Calculated properties

compound; space group; system; theory; remark; result
RuC₄O₄; Ibam; boron at the carbon position (site 1 of 2), 1/16 substitution; EV93; doubtful: the moment doesn't fit the electron count, so bands are partly filled on this k-mesh; "total spin magnetic moment of the cell 0.580 μB; maximum site-projected spin moment 0.017 μB"
HfZrO4; I41md; Sb substituting for Hf, 1 in 4; GGA-PBEsol; -; "total spin magnetic moment of the cell 1 μB; maximum site-projected spin moment 0.187 μB"
yttrium scandium aluminum nitride YSc₄AlN₆; P3m1; neutral missing yttrium atom, calculated in a cell of 48 atoms; GGA-PBEsol; -; "total spin magnetic moment of the cell 0.993 μB; maximum site-projected spin moment 0.139 μB"
RbCl; R3m; Sr substituting for Rb (site 1 of 2), 1 in 14; r2SCAN+D4; doubtful; "total spin magnetic moment of the cell 0.000 μB; maximum site-projected spin moment 0.000 μB"
bismuth iron aluminum oxide Bi₂FeAlO₆; R-3; cobalt at the iron position, 1/4 substitution; r2SCAN+rVV10; not the ground state; "total spin magnetic moment of the cell 19 μB; maximum site-projected spin moment 4.059 μB"
ordered Sn₀.₅GeSi₁.₅N₄; R-3m; oxygen at the nitrogen position (next to 1 Ge and 3 Si), 1/16 substitution; BLYP+D3(BJ); doubtful: the moment doesn't fit the electron count, so bands are partly filled on this k-mesh; "total spin magnetic moment of the cell 0.537 μB; maximum site-projected spin moment 0.245 μB"
wakefieldite (YVO₄); -; sodium at the yttrium position, 1/6 substitution; GGA-PBEsol; -; "total spin magnetic moment of the cell 2.001 μB; maximum site-projected spin moment 0.138 μB"
CsF2; I4/mmm; neutral Cs interstitial, 30-atom cell; DFT-LDA; doubtful: the run may have ended in a false, metastable or unconverged electronic or spin state; "total spin magnetic moment of the cell 0.000 μB; maximum site-projected spin moment 0.000 μB"
Li₂BaMnV₂O₈; P-3; neutral missing oxygen atom (5-fold site), calculated in a cell of 42 atoms; r²SCAN; doubtful: the run may have ended in a false, metastable or unconverged electronic or spin state; "total spin magnetic moment of the cell 17 μB; maximum site-projected spin moment 4.212 μB"
Pd₇Au intermetallic; Fm-3m; nickel at the palladium position (next to 2 Au and 10 Pd), 1/28 substitution; GGA-PBEsol; doubtful; total spin magnetic moment of the cell 6.913 μB
α-SrSiO3; C2/c; Co substituting for Si (site 2 of 2), 1 in 6; r²SCAN; -; "total spin magnetic moment of the cell 5 μB; maximum site-projected spin moment 2.991 μB"
ZnCN₂; C2; germanium at the nitrogen position, 1/16 substitution; GGA-PBEsol; -; "total spin magnetic moment of the cell 1 μB; maximum site-projected spin moment 0.103 μB"
barium silicide BaSi₂; P4₃32; rhenium at the silicon position, 1/16 substitution; GGA-PBEsol; doubtful: the moment doesn't fit the electron count, so bands are partly filled on this k-mesh; "total spin magnetic moment of the cell 0.524 μB; maximum site-projected spin moment 0.141 μB"
LiBaOH; P4/nmm; neutral missing oxygen atom, calculated in a cell of 32 atoms; r2SCAN+D3(BJ); -; "total spin magnetic moment of the cell 0.000 μB; maximum site-projected spin moment 0.000 μB"
MgSiO₃ post-perovskite; Cmcm; chromium at the magnesium position, 1/12 substitution; GGA-PBEsol; -; "total spin magnetic moment of the cell 4 μB; maximum site-projected spin moment 3.204 μB"
sodium thallium iron oxide Na₂TlFeO₄; P2/m; aluminum at the thallium position, 1/4 substitution; PBEsol+U; -; "total spin magnetic moment of the cell 0.000 μB; maximum site-projected spin moment 4.122 μB"
ordered Ba₀.₅Sr₀.₅Te; R3m; neutral missing strontium atom, calculated in a cell of 28 atoms; GGA-PBEsol; doubtful; "total spin magnetic moment of the cell 0.216 μB; maximum site-projected spin moment 0.030 μB"
BaReF6; R-3m; Bi substituting for Re, 1 in 8; r²SCAN; -; "total spin magnetic moment of the cell 20 μB; maximum site-projected spin moment 1.735 μB"
Cs₂UO₂Cl₄; C2/m; nitrogen at the oxygen position, dopant: N, 12.5%; GGA-PBEsol; -; total spin magnetic moment of the cell 1 μB
Cu2CoSnSe4; I-42m; Hg substituting for Cu, 1 in 8; r²SCAN; doubtful; "total spin magnetic moment of the cell 0.001 μB; maximum site-projected spin moment 2.279 μB"
ordered In₀.₅Ga₀.₁₂₅Al₀.₃₇₅N; Cm; neutral missing nitrogen atom (site 6 of 8), calculated in a cell of 32 atoms; rev-vdW-DF2; doubtful; "total spin magnetic moment of the cell 0.215 μB; maximum site-projected spin moment 0.027 μB"
Co₂In₃ intermetallic; P-3m1; neutral missing cobalt atom, calculated in a cell of 30 atoms; HSE; doubtful; total spin magnetic moment of the cell 15.61 μB
Mg₂SiTe₄; I-42m; antimony at the tellurium position, 1/20 substitution; HLE17; -; "total spin magnetic moment of the cell 1 μB; maximum site-projected spin moment 0.380 μB"
epsilon-FeSi; P213; Ir substituting for Si, 6.25% Ir; GGA-PBEsol; -; "total spin magnetic moment of the cell 5.022 μB; maximum site-projected spin moment 0.587 μB"